Computed values

Mo(CH3C(CH2)(CH3)N)((CH3)3CN) adsorbed on Mo/Si-terminated tetragonal MoSi2(110)
functional: rev-vdW-DF2
longest C–N bond in the adsorbed species: 1.48 Å

Ti(N(CH3)2)2Cp adsorbed on Si/Ti-terminated C54-TiSi2(131) (axes a < b < c)
functional: rev-vdW-DF2
longest C–N bond in the adsorbed species: 1.49 Å
longest Ti–C bond in the adsorbed species: 2.44 Å
longest intra-adsorbate C-C bond length: 1.42 Å